First-principles data

transition-state theory on rev-vdW-DF2//r²SCAN+rVV10 gives the reaction Cl* + HfCp(NMe2)3 → NMe2* + Hf(C5H5)Cl(NMe2)2 (HfCp(NMe2)3 = (cyclopentadienyl)tris(dimethylamido)hafnium) on Cl-covered α-cristobalite SiO2(101) (Cl coverage 4.9 nm⁻²) (1.63 nm² supercell, gas pressure 10 Pa) (remark: this method missed its lab check on sticking probabilities; a lower path may exist) a log10 of the net rate per site in s⁻¹ at 150 °C, for this reaction in the absence of competing ones of -9.8, a log10 of the net rate per site in s⁻¹ at 250 °C, for this reaction in the absence of competing ones of -8.7, a log10 of the net rate per site in s⁻¹ at 350 °C, for this reaction in the absence of competing ones of -7.9 and a log10 of the net rate per site in s⁻¹ at 450 °C, for this reaction in the absence of competing ones of -7.3.
r²SCAN+rVV10 predicts that HfCl4 adsorbed on a full inhibitor layer of aniline (bound by aniline + OH* → C6H6N* + H2O; 4.6 per nm²), less one molecule per cell, on hydroxylated monoclinic HfO2(-111) surface with 2.3 terminal and 2.3 bridging OH groups per nm² (1.31 nm² surface unit cell) has a d_min(Hf_molecule–C_inhibitor) of 2.80 Å, a precursor Hf height relative to the top of the undisturbed layer (highest heavy atom) of 1.5 Å and a net Bader charge on the adsorbed molecule of -0.08 e.
transition-state theory on r²SCAN+rVV10 predicts that the reaction O-H* + Hf(NMe2)4 → O-Hf(NMe2)3* + HNMe2 (Hf(NMe2)4 = tetrakis(dimethylamido)hafnium) at a full inhibitor layer of 3-hexyne (bound by hexyne + H* → C6H11*; 3.1 per nm²), less one molecule per cell, on TiN(111) with θ(O) = 1 at the next N sites and θ(H) = 1/3 on top of the O (1.62 nm² supercell, gas pressure 10 Pa) (remark: not checked against measurements; from a constrained structure, not a true saddle; other bonds change too; with estimated vibrations) has a log10 kr (reverse reaction, kr in s⁻¹) at 250 °C of 10.0.
r²SCAN+rVV10 predicts that HfCl4 adsorbed on a full inhibitor layer of CF3C2H4SH (bound by CF3C2H4SH → C3H4SF3* + ½ H2; 6.1 per nm²), less one molecule per cell, on Cu(111) (clean surface) (1.48 nm² surface unit cell) (remark: not checked against measurements; the reference layer relaxed to a lower form) has a ΔE_ads for the molecularly adsorbed state (negative = stable) of -0.44 eV.
transition-state theory on rev-vdW-DF2//r²SCAN+rVV10 predicts that H2 adsorbed on a full inhibitor layer of 2,2,6,6-tetramethyl-3,5-heptanedione (enol) (bound by Hthd → C11H19O2* + ½ H2; 1.3 per nm²) on W(110) (clean surface) (1.48 nm² supercell, gas pressure 10 Pa) (remark: r2SCAN+rVV10 missed its lab check on layers' densities and losses) has a common logarithm of the fraction of sites occupied by the intact molecule at equilibrium at 250 °C, disregarding reactions of -7.1.
transition-state theory on rev-vdW-DF2//r²SCAN+rVV10 gives the reaction HfCp2Me2 → C12H15Hf* + H* (by C-H scission; HfCp2Me2 = bis(cyclopentadienyl)dimethylhafnium) at a full inhibitor layer of butanethiol (bound by BuSH → C4H9S* + ½ H2; 5.7 per nm²), less one molecule per cell, on bare Ru(0001) (1.57 nm² cell, gas at 10 Pa) (remark: not checked against measurements; an unconfirmed saddle; assumes that the H is carried off; the inhibitors move aside, over an unknown barrier; with estimated vibrations) a log10 of the net rate per site in s⁻¹ at 150 °C, for this reaction in the absence of competing ones of -18.9, a log10 of the net rate per site in s⁻¹ at 250 °C, for this reaction in the absence of competing ones of -16.0 and a log10 of the net rate per site in s⁻¹ at 350 °C, for this reaction in the absence of competing ones of -13.9.